Computed values

At the BEEF-vdW level, CoFeMnPt in Imm2 (-1.2% uniaxial strain parallel to [100]) shows a net spin moment of 0.0 μ_B/atom.
According to PBEsol, GeIn2MgN4 in I-42m has an elastic constant C13 of 123.0 GPa, an elastic constant C33 of 175.7 GPa, an elastic constant C44 of 101.3 GPa, a Poisson's ratio (Hill) of 0.302, a longitudinal wave speed c_L in a polycrystal of 6.285 km/s and a transverse wave speed c_T in a polycrystalline solid of 3.346 km/s.
According to r2SCAN+rVV10, Lu4O12RhSc2 in P1 has a m_e* of 1.20 mₑ.
According to SevenNet-l3i5 (machine-learned potential), Bi2NaO6Ru in R3 has a softest optical mode frequency at q = 0 (negative if unstable) of 69.71 cm^-1.